DFT results

| Formula | Space group | Functional | Remark | Enthalpy of mixing ΔH$_{mix}$ from the I$\bar{4}$2m end members BeCd$_3$Te$_4$ and BeHg$_3$Te$_4$ [meV/atom] |
|---|---|---|---|---|
| tetragonal beryllium cadmium mercury telluride (BeCd$_2$HgTe$_4$) | I$\bar{4}$2m, #121 | WC | doubtful: it includes the strain energy of another functional's geometry | 0.313 |